First-principles data

r²SCAN run on V_O defect in the interface region of a-SiO2 on a-InGaZnO4, interface model 2, a-SiO2 side, 0.5 Å from interface 2, local coordination 1 Si + 2 Zn (remark: one site in one model; one charge is only metastable; includes a wider rearrangement of the stack; not converged with the cell's size; the same calculation in HSE06 missed its lab check) finished: E_t − E_v (+2/+1), a-InGaZnO4 = 2.24 eV, E_t − E_v (+2/0), a-InGaZnO4 = 1.76 eV